Computed values

Within PET-OMAD-S (machine-learned potential), In3Sn in Cmmm (biaxially strained by -0.75% in the (010) plane) (remark: doubtful: it relaxed to a cell whose proportions differ from the given one's by over 8%; without LO-TO splitting) is found to have a highest phonon wavenumber at q = 0 (without LO–TO splitting) of 111 cm-1. Within DFT-PBEsol, CdCoF4 in Cmmm (at the lattice parameters of MgCoF4) (remark: without LO-TO splitting) is found to have a highest phonon wavenumber at q = 0 (without LO–TO splitting) of 630 cm-1.